PBEsol on r2SCAN+rVV10 geometries predicts that 2 Sc_Mg + 2 N_O in 16-formula-unit rock-salt MgO (lowest arrangement found, stress-free, space group Fmmm, pseudocubic axes a ≤ b ≤ c) (remark: not checked against measurements) has an average magnesium Born charge along a of 2.02 e, a site-averaged b-axis Born effective charge of magnesium of 2.01 e, an average dynamical effective charge of magnesium in the c direction of 2.01 e, an average scandium Born charge along a of 3.04 e, a site-averaged b-axis Born effective charge of scandium of 3.42 e and an average dynamical effective charge of scandium in the c direction of 3.42 e.